Computed values

Compound, Symmetry, Case, Functional, Remark, Result
hexagonal V₃AlC₂N₂, No. 187, -, PET-OMat-S (machine-learned potential), -, elastic stiffness constant C11 476.9 GPa; elastic stiffness constant C12 121.6 GPa; elastic stiffness constant C13 169.2 GPa; elastic stiffness constant C33 691.9 GPa; elastic stiffness constant C44 -197.3 GPa
SnNBr, R-3m, -, r2SCAN+D3(BJ), doubtful: the cell is unstable against strain in DFT, elastic stiffness constant C11 93.83 GPa; elastic stiffness constant C12 116.8 GPa; elastic stiffness constant C13 16.68 GPa; elastic stiffness constant C33 52.45 GPa; elastic stiffness constant C44 5.40 GPa
cubic Pd₂ScSb, No. 225, -, DFT-PBEsol, doubtful: the cell is unstable against strain in DFT, elastic stiffness constant C11 114.3 GPa; elastic stiffness constant C12 144.9 GPa; elastic stiffness constant C44 59.79 GPa
NbOs3, Pm-3m, -, DFT-r2SCAN, doubtful, elastic stiffness constant C11 524.7 GPa
hexagonal SnO (tin monoxide), No. 186, -, rev-vdW-DF2, doubtful: the cell is unstable against strain in DFT, elastic stiffness constant C11 49.93 GPa; elastic stiffness constant C12 57.54 GPa; elastic stiffness constant C13 10.22 GPa; elastic stiffness constant C33 30.39 GPa; elastic stiffness constant C44 15.22 GPa
NiNb, Pm-3m, -, DFT-PBEsol, doubtful: the cell is unstable against strain in DFT, elastic stiffness constant C11 156.6 GPa; elastic stiffness constant C12 238.9 GPa; elastic stiffness constant C44 31.41 GPa
rhombohedral CsBrF₂, No. 166, -, DFT-PBEsol, -, elastic stiffness constant C11 19.20 GPa; elastic stiffness constant C12 11.88 GPa; elastic stiffness constant C13 11.08 GPa; elastic stiffness constant C33 15.14 GPa; elastic stiffness constant C44 -1.00 GPa
tetragonal Mn₈V, No. 139, -, PET-OMat-S (machine-learned potential), -, elastic stiffness constant C11 125.6 GPa; elastic stiffness constant C12 137.7 GPa; elastic stiffness constant C13 106.9 GPa; elastic stiffness constant C33 150.6 GPa; elastic stiffness constant C44 110.0 GPa
cubic AuCo₇, No. 225, lattice fixed to that of Co₇Cu, DFT-r2SCAN, doubtful: two programs disagree under PBEsol, elastic stiffness constant C11 300.0 GPa; elastic stiffness constant C12 272.2 GPa; Poisson's ratio from the Hill-averaged bulk and shear moduli 0.386
trigonal Sn₄Ir₆Pd, No. 156, -, PET-OMat-S (machine-learned potential), -, elastic stiffness constant C11 274.9 GPa; elastic stiffness constant C12 199.7 GPa; elastic stiffness constant C13 106.6 GPa; elastic stiffness constant C33 294.0 GPa; elastic stiffness constant C44 -15.78 GPa
PtTi4Al5, P4/m, -, PET-OMat-S (machine-learned potential), -, elastic stiffness constant C11 203.3 GPa; elastic stiffness constant C12 44.89 GPa; elastic stiffness constant C13 94.99 GPa; elastic stiffness constant C33 179.0 GPa; elastic stiffness constant C44 74.08 GPa
rhombohedral CoRu₇, No. 166, -, SevenNet-0 (machine-learned potential), -, elastic stiffness constant C11 392.6 GPa; elastic stiffness constant C12 327.1 GPa; elastic stiffness constant C13 282.0 GPa; elastic stiffness constant C33 396.6 GPa; elastic stiffness constant C44 11.83 GPa
Ac2Y4O8IBr, I4/mmm, -, MACE-MPA-0+D3(BJ) (machine-learned potential), -, elastic stiffness constant C11 171.2 GPa; elastic stiffness constant C12 48.59 GPa; elastic stiffness constant C13 22.09 GPa; elastic stiffness constant C33 71.00 GPa; elastic stiffness constant C44 -13.20 GPa
Sn3HgSTe3, R3m, -, MACE-MPA-0 (machine-learned potential), -, elastic stiffness constant C11 58.11 GPa; elastic stiffness constant C12 39.52 GPa; elastic stiffness constant C13 33.25 GPa; elastic stiffness constant C33 55.35 GPa; elastic stiffness constant C44 -12.35 GPa
cubic MnUBa₂O₆, No. 225, -, DFT-PBEsol, doubtful: the cell is unstable against strain in DFT, elastic stiffness constant C11 -152.5 GPa; elastic stiffness constant C12 230.6 GPa; elastic stiffness constant C44 57.70 GPa
Mo, I4/mmm, -, CHGNet 0.3.0 (machine-learned potential), doubtful: the cell is unstable against strain in DFT, elastic stiffness constant C11 279.9 GPa; elastic stiffness constant C12 162.8 GPa; elastic stiffness constant C13 185.2 GPa; elastic stiffness constant C33 251.2 GPa; elastic stiffness constant C44 44.25 GPa